First-principles data

Formula  Symmetry  Case  Functional  Result
MgMnF4  C2/c  (001) surface, 5.5 Å film  PBEsol+DMFT  calculated Eg 6.62 eV
B3CMo4Ta2  Amm2  -  PET-MAD-S 1.6 (machine-learned potential)  K0 255 GPa
Ag2AlSe4Te  P1  silicon replacing aluminum (Si_Al), site fraction 1/4  r2SCAN  substitution energy E_sub 0.70 eV
Zr3IrN  Cmcm  Sn substituting for Zr (15-fold site), 1 in 18  PBEsol  substitution energy E_sub 1.64 eV